Simulation summary

gas-phase protolysis Ni(dmap)2 + CH3OH → Ni(CH3O)(dmap) + Hdmap, Hdmap: 1-dimethylamino-2-propanol, dmap: 1-dimethylamino-2-propoxide | ωB97X-D3(BJ) | entropy change of the reaction at 298 K and 1 bar 79.0 J/(mol K) | reaction zero-point energy change ΔE_ZPE -5.3 kJ mol⁻¹
the gas-phase ligand exchange Cu(P(CH3)3)(acac) + SiH2Cl2 → Cu(P(CH3)3)Cl + SiH2ClOC(CH3)(CHC(CH3)(O)), acac: acetylacetonate | ωB97X-D3(BJ) | entropy change of the reaction at 298 K and 1 bar -8.8 J/(mol K) | reaction zero-point energy change ΔE_ZPE 4.5 kJ mol⁻¹
the gas-phase protolysis NbH3Cp2 + HCOOH → NbH2(HCOO)Cp2 + H2 | ωB97X-D3(BJ) | entropy change of the reaction at 298 K and 1 bar -52.0 J/(mol K) | reaction zero-point energy change ΔE_ZPE -17.1 kJ mol⁻¹
the gas-phase insertion TaH3Cp2 + SiF2 → TaH2(SiHF2)Cp2 | ωB97X-D3(BJ) | entropy change of the reaction at 298 K and 1 bar -177.1 J/(mol K) | reaction zero-point energy change ΔE_ZPE 11.2 kJ mol⁻¹
gas-phase addition reaction Ir[MeC(NMe)2](CO) + CH4 → IrH[MeC(NMe)2](CH3)(CO), Me-amd: N,N'-dimethylacetamidinate | ωB97X-D3(BJ) | entropy change of the reaction at 298 K and 1 bar -139.5 J/(mol K) | reaction zero-point energy change ΔE_ZPE 1.4 kJ mol⁻¹
the gas-phase protolysis Pt(CH3)(cod)F + HF → Pt(cod)F2 + CH4, cod: 1,5-cyclooctadiene | ωB97X-D3(BJ) | entropy change of the reaction at 298 K and 1 bar -13.6 J/(mol K) | reaction zero-point energy change ΔE_ZPE 4.2 kJ mol⁻¹
gas-phase ligand exchange Ru(Me-amd)2(CO)2 + BH3 → RuH(Me-amd)(CO)2 + BH2N(C(CH3)(NCH3))(CH3), Me-amd: N,N'-dimethylacetamidinate | ωB97X-D3(BJ) (ωB97X-V for some structures) | entropy change of the reaction at 298 K and 1 bar 37.1 J/(mol K)
gas-phase silylation reaction WOF4 + SiHCl3 → WO(SiCl3)F3 + HF | ωB97X-D3(BJ) | entropy change of the reaction at 298 K and 1 bar -8.1 J/(mol K) | reaction zero-point energy change ΔE_ZPE -3.0 kJ mol⁻¹
gas-phase abstraction Co(Me-amd)2 + OH → Co(CH3NC(CH3)NCH2)(Me-amd) + H2O, Me-amd: N,N'-dimethylacetamidinate | ωB97X-D3(BJ) (remark: spin-contaminated) | entropy change of the reaction at 298 K and 1 bar 5.2 J/(mol K) | reaction zero-point energy change ΔE_ZPE 1.4 kJ mol⁻¹
ligand redistribution WCl6(g) + GeH4(g) → WHCl5(g) + GeH3Cl(g) | ωB97X-D3(BJ) | entropy change of the reaction at 298 K and 1 bar 47.2 J/(mol K) | reaction zero-point energy change ΔE_ZPE 6.4 kJ mol⁻¹
the gas-phase protolysis ScCl3 + PH3 → Sc(PH2)Cl2 + HCl | ωB97X-D3(BJ) | entropy change of the reaction at 298 K and 1 bar 20.8 J/(mol K) | reaction zero-point energy change ΔE_ZPE -7.2 kJ mol⁻¹
gas-phase reaction GeH3I + HI → GeH2I2 + H2 | ωB97X-D3(BJ) | entropy change of the reaction at 298 K and 1 bar -22.3 J/(mol K) | reaction zero-point energy change ΔE_ZPE -5.1 kJ mol⁻¹
gas-phase protonolysis Nb(N(CH3)2)5 + HCl → Nb(N(CH3)2)4Cl + HN(CH3)2 | ωB97X-D3(BJ) | entropy change of the reaction at 298 K and 1 bar 65.2 J/(mol K) | reaction zero-point energy change ΔE_ZPE 11.1 kJ mol⁻¹
the gas-phase reaction MoCl4(NCMe)2 + SiH4 → MoHCl3(NCMe)2 + SiH3Cl, NCMe: acetonitrile | PBE0-D3(BJ) (remark: not checked against measurements) | entropy change of the reaction at 298 K and 1 bar 32 J/(mol K)
gas-phase reaction BCl2OH + H2O → BCl(OH)2 + HCl | ωB97X-D3(BJ) | entropy change of the reaction at 298 K and 1 bar -15.6 J/(mol K) | reaction zero-point energy change ΔE_ZPE -1.7 kJ mol⁻¹
gas-phase reaction Mo(MeCp)(CO)(NO) + SiF(OH)(OSiH3)2 → MoH(OSiF(OSiH3)2)(MeCp)(CO)(NO), second reactant: a molecular model of a silanol beside a fluoride; surface modeled: silica | ωB97X-D3(BJ) (remark: the path may end in a higher isomer of the product) | entropy change of the reaction at 298 K and 1 bar -228.2 J/(mol K) | reaction zero-point energy change ΔE_ZPE 1.0 kJ mol⁻¹
gas-phase oxidative addition Mo(EtCp)2 + CH4 → MoH(EtCp)2(CH3) | ωB97X-D3(BJ) | entropy change of the reaction at 298 K and 1 bar -170.6 J/(mol K) | reaction zero-point energy change ΔE_ZPE 10.0 kJ mol⁻¹
gas-phase ligand exchange Ni(Me-amd)2 + AlH3 → NiH(Me-amd) + AlH2(Me-amd), Me-amd: N,N'-dimethylacetamidinate | ωB97X-D3(BJ) | entropy change of the reaction at 298 K and 1 bar 59.8 J/(mol K) | reaction zero-point energy change ΔE_ZPE 1.9 kJ mol⁻¹
the gas-phase reaction TaMe5 + HF → TaMe4F + CH4 | PBE0-D3(BJ) | entropy change of the reaction at 298 K and 1 bar 5 J/(mol K)
gas-phase reaction Ru(NH2)2Cl2 + NH3 → Ru(NH2)3Cl + HCl | ωB97X-D3(BJ) | entropy change of the reaction at 298 K and 1 bar -14.9 J/(mol K) | reaction zero-point energy change ΔE_ZPE -8.7 kJ mol⁻¹
the gas-phase protolysis In(CH3)3 + H2O2 → In(CH3)2(OOH) + CH4 | ωB97X-D3(BJ) | entropy change of the reaction at 298 K and 1 bar -22.9 J/(mol K) | reaction zero-point energy change ΔE_ZPE 0.2 kJ mol⁻¹
insertion reaction RuOF4 + SiCl2 → RuO(SiCl2F)F3 in the gas phase | ωB97X-D3(BJ) (remark: a species has a lower, rearranged form) | entropy change of the reaction at 298 K and 1 bar -154.0 J/(mol K) | reaction zero-point energy change ΔE_ZPE 5.5 kJ mol⁻¹
ligand redistribution Rh(C2H5)Cl2(g) + Zn(C2H5)2(g) → Rh(C2H5)2Cl(g) + Zn(C2H5)Cl(g) | ωB97X-D3(BJ) (remark: a ground state's spin is unsure) | entropy change of the reaction at 298 K and 1 bar -14.0 J/(mol K) | reaction zero-point energy change ΔE_ZPE 3.1 kJ mol⁻¹
gas-phase reaction Hf(MeCp)2(CH3)2 + cyclo[CH2SiH2CH2SiH2] → Hf(CH2SiH2CH2SiH2(cyclo[CHCHCHCHC(CH3)]))(MeCp)(CH3)2, second reactant: a molecular model of a carbosilane ring of two Si; surface modeled: a low-k organosilicate | ωB97X-D3(BJ) | entropy change of the reaction at 298 K and 1 bar -138.0 J/(mol K) | reaction zero-point energy change ΔE_ZPE -5.5 kJ mol⁻¹
gas-phase protolysis Al(CH3CH(CH3)O)(CH3)2 + CH3C(O)OH → Al(CH3C(O)O)(CH3)2 + CH3CH(CH3)OH | ωB97X-D3(BJ) | entropy change of the reaction at 298 K and 1 bar -23.8 J/(mol K) | reaction zero-point energy change ΔE_ZPE 0.8 kJ mol⁻¹
the gas-phase protolysis MoCl4 + CH3SH → Mo(CH3S)Cl3 + HCl | ωB97X-D3(BJ) | entropy change of the reaction at 298 K and 1 bar 0.8 J/(mol K) | reaction zero-point energy change ΔE_ZPE -4.6 kJ mol⁻¹
the gas-phase silylation Pt(MeCp)(CH3)3 + SiH4 → Pt(SiH3)(CH3)3 + MeCpH, MeCpH: 1-methylcyclopentadiene | ωB97X-D3(BJ) (remark: a species has a lower, rearranged form) | entropy change of the reaction at 298 K and 1 bar 56.6 J/(mol K)
gas-phase ligand exchange Al(N(CH3)2)3 + Si2H6 → AlH(N(CH3)2)2 + CH3N(CH3)SiH2SiH3 | ωB97X-D3(BJ) | entropy change of the reaction at 298 K and 1 bar 39.1 J/(mol K) | reaction zero-point energy change ΔE_ZPE -0.4 kJ mol⁻¹
gas-phase reaction Ir(Me-amd)(CO)2 + HCOOH → Ir(HCOO)(CO)2 + HMe-amd, HMe-amd: N,N'-dimethylacetamidine, Me-amd: N,N'-dimethylacetamidinate | ωB97X-D3(BJ) | entropy change of the reaction at 298 K and 1 bar -0.3 J/(mol K) | reaction zero-point energy change ΔE_ZPE 3.3 kJ mol⁻¹
abstraction TaI5(g) + GeH3(g) → TaI4(g) + GeH3I(g) | ωB97X-D3(BJ) | entropy change of the reaction at 298 K and 1 bar 12.0 J/(mol K) | reaction zero-point energy change ΔE_ZPE 7.9 kJ mol⁻¹
gas-phase silylation NbH3Cp2 + Si2H6 → NbH2(SiH3)Cp2 + SiH4 | ωB97X-D3(BJ) | entropy change of the reaction at 298 K and 1 bar -27.4 J/(mol K) | reaction zero-point energy change ΔE_ZPE 2.8 kJ mol⁻¹
gas-phase reaction Hf(CH3O)(MeCp)2(CH3) + cyclo[OSiH2OSiH2OSiH2] → Hf(OSiH2OSiH2OSiH2(cyclo[C(CH3)CHCHCHCH]))(CH3O)(MeCp)(CH3), second reactant: a molecular model of a siloxane ring of three Si; surface modeled: silica | ωB97X-D3(BJ) | entropy change of the reaction at 298 K and 1 bar -150.1 J/(mol K) | reaction zero-point energy change ΔE_ZPE -3.0 kJ mol⁻¹